DFT results

* Co (P63/mmc), (30-32) surface, unreconstructed, terrace ending in a close pair of planes, vicinal to (10-11), lowest-energy edge termination in PBEsol, whose least coordinated atom is Co with 8 neighbours: LDA on rescaled PBEsol geometries (remark: not checked against measurements) WF 5.2 eV; vs measured: Co (hcp, P63/mmc): work function 5 eV
* Ir (Fm-3m), cleavage through a sheet of W on Ir sites in the (111) plane, 3.91 W per nm² or 1 per 4 primitive cells of the plane, neutral cell, cut between atomic planes 2.22 Å apart, with W on the relaxed surface after cleaving: r²SCAN WF (of the face with W) 5.5 eV
* NiSi2, (597) surface, fluorite structure, unreconstructed, terrace ending in a whole Si-Ni-Si layer, vicinal to (111), lowest-energy edge termination in PBEsol at midway chemical potentials, whose least coordinated atom is Si with 5 neighbours, stoichiometric: GGA-PBEsol (remark: not checked against measurements) WF 4.8 eV
* Ni (465) surface (Fm-3m, cubic), non-reconstructed, misoriented from the (111) plane: r²SCAN+rVV10 on rescaled PBEsol geometries (remark: not checked against measurements) WF 4.7 eV; vs measured: Ni (fcc, Fm-3m): work function 5.15 eV
* Cu (Fm-3m, cubic), (100) cleavage with Hf replacing Cu atoms at the fracture plane, Hf at the cleaved surface after relaxation, Hf areal density 3.92 nm⁻², i.e. 1 per 4 in-plane primitive cells, uncharged cell, interlayer spacing 1.79 Å at the cut: r²SCAN WF (of the face with Hf) 3.9 eV